DFT results

[DFT-r2SCAN] Ag2 C1 Cs2 Si3 [Pmm2] (remark: doubtful: the cell and its end members may not have kept one structure): alloy formation enthalpy from the P42/mmc parent compounds CsAgC2 and CsAgSi2 = 150.7 meV atom⁻¹